DFT results

Q: What does r2SCAN+rVV10 give for an unsupported (100) nanosheet comprising 6 cationic layers of antipolar Pbca-Hf<sub>0.5</sub>Zr<sub>0.5</sub>O<sub>2</sub> (indexed with a = 10.0 Å, b = 5.2 Å, c = 5.1 Å, Hf and Zr on alternating planes, each surface with 2 added O in peroxide form per 27 Å²) (remark: not checked against measurements)?
A: The mean cation Bader charge in cation layer 1 (counted from the surface, mean of both faces) is 2.59 e, the mean cation Bader charge in cation layer 2 (counted from the surface, mean of both faces) is 2.67 e and the mean cation Bader charge in cation layer 3 (counted from the surface, mean of both faces) is 2.67 e.